Computed values

Task: estimate the rev-vdW-DF2 result for the reaction IrI(a) → Ir(a) + I(a) on IrAl(110) with a mixed Al/Ir termination.
Answer: Ir-I bond length in the transition state (breaking bond) 3.92 angstrom, ν_imag of the transition state (magnitude, slab frozen) 12 cm^-1, transition-state net Bader charge of the adsorbate -1.43 e and zero-point energy correction to the forward activation energy -0.01 eV